{"formula": "thermal Ir ALD on Ir(111) with CpIr(butadiene) as the precursor and N₂O as the co-reactant", "case": "doses: 10 Pa for 2 s then 100 Pa for 10 s, with 5 s purges", "xc": "a mean-field microkinetic model on optB88-vdW//rev-vdW-DF2 (worse than guessing on published processes)", "remark": "this model missed its lab check; the model has no sink for the precursor's carbon, so any that stays limits growth; self-limited growth", "net Ir growth per cycle (300 °C) [atoms/nm²]": 1.9}